We ran GGA-PBE on SrIn2 (P63/mmc) (+1% uniaxial strain along [1-100]) and found that its mean strain normal to the load axis is -0.267 %.
We ran GGA-PBE on As5Ga4In (R3m) (uniaxially strained by -1.6% along [1-100]) and found that its mean strain normal to the load axis is 0.380 %.
When C2TaW (R-3m) (uniaxially strained by +1.2% along [1-100]) is calculated with GGA-PBE, the mean strain normal to the load axis is -0.330 %.
We ran r²SCAN on OTe2Y2 (P-6m2) (uniaxially strained by +2% along [0001]) and found that its mean strain normal to the load axis is -0.225 %.
We ran PBE+D3(BJ) on Ga2SeTe (P-3m1) (uniaxially strained by +1.5% along [1-100]) and found that its mean strain normal to the load axis is -0.337 %.
When Co6Ge5SiZr (P-6m2) (uniaxially strained by +0.5% along [1-100]) is calculated with GGA-PBEsol, the mean strain normal to the load axis is -0.108 %.
We ran PBE+D3(BJ) on GeSSe (P3m1) (uniaxially strained by +0.5% along [1-100]) and found that its mean strain normal to the load axis is -0.145 %.
When HfOsSi (P-62m) (uniaxially strained by +1.2% along [11-20]) is calculated with r²SCAN, the mean strain normal to the load axis is -0.345 %.
When GaN6Sc5 (P-6m2) (uniaxially strained by +3% along [0001]) is calculated with r²SCAN, the mean strain normal to the load axis is -0.723 %.
We ran r²SCAN on stannite Cu2CdSnSe4 (I-42m) (+2% uniaxial strain along [110]) and found that its mean strain normal to the load axis is -0.667 %.
When InGaCuO4 (R3m) (-1.5% uniaxial strain along [11-20]) is calculated with GGA-PBE, the mean strain normal to the load axis is 0.575 %.
When Al2O3 (R3m) (uniaxially strained by -1.5% along [11-20]) is calculated with GGA-PBE, the mean strain normal to the load axis is 0.500 %.